Computed values

crystal	functional	remark	result
gas-phase reaction Al(C2H5)Cl2 → AlHCl2 + C2H4	ωB97M-V//PBE0-D3(BJ)	this method missed its lab check on main-group barriers	activation enthalpy ΔH‡ at 298 K, one step 154.5 kJ/mol
exchange reaction SiH₂Cl₂(g) + Al(CH₃)₃(g) → SiHCl₂CH₃(g) + AlH(CH₃)₂(g)	PW6B95-D3(BJ)//ωB97X-D3(BJ)	not checked against measurements	enthalpic barrier at 298 K from infinitely separated reactants along the singlet reaction path 52.7 kJ/mol
homogeneous gas-phase silylation step SiH₃N(CH₃)₂ + SiH₂Cl₂ → SiH₃SiHCl₂ + HN(CH₃)₂	CCSD(T)//ωB97X-D3(BJ)	not checked against measurements	enthalpic barrier at 298 K from infinitely separated reactants along the singlet reaction path 141.2 kJ/mol
gas-phase reaction GeCl3(NHtBu) → GeCl3(NH2) + Me2C=CH2	PBE0-D3(BJ)	not checked against measurements	ΔH‡_298K for a single step 253.9 kJ/mol; entropy of activation at 298 K and 1 bar (one step) 17 J/(mol K)
gas-phase oxidative addition Rh(C2H4)Cp + CH3CH2I → Rh(C2H4)(C2H5)CpI	r2SCAN-D4//ωB97X-D3(BJ)	the same calculation in ωB97M-V missed its lab check on activation energies; backside and radical paths weren't searched	enthalpic barrier at 298 K from infinitely separated reactants along the singlet reaction path -16.2 kJ/mol
the gas-phase protolysis WOF4 + CH3OH → WO(CH3O)F3 + HF	r2SCAN-D4//ωB97X-D3(BJ)	the same calculation in ωB97M-V missed its lab check on activation energies; the saddle lies below the separated products	enthalpic barrier at 298 K from infinitely separated reactants along the singlet reaction path -11.0 kJ/mol
gas-phase reaction AlH2(NEtMe) → AlH + HNEtMe	ωB97M-V//PBE0-D3(BJ)	not checked against measurements; the program warned about an electronic state	ΔH‡_298K for a single step 285.3 kJ/mol; Gibbs free energy of activation at 298 K and 1 bar (one step) 286 kJ/mol; Gibbs free energy of activation at 500 K and 1 bar (one step) 287 kJ/mol; Gibbs free energy of activation at 700 K and 1 bar (one step) 288 kJ/mol
gas-phase reaction Ru(C2H5)Cp(CO)2 → RuHCp(CO)2 + C2H4	RPBE//PBE0-D3(BJ)	the same calculation in ωB97M-V missed its lab check on main-group barriers; a bond opens before this saddle, over an unknown barrier	activation enthalpy ΔH‡ at 298 K, one step 186.6 kJ/mol